## RbFeSe2 [I-4m2]
HSE06 results
magnetization M: 0.00 μB per atom

## tetragonal Cs2AgPtCl6 (cesium silver platinum chloride) [No. 123]
r2SCAN+rVV10 results
magnetization M: 0.00 μB per atom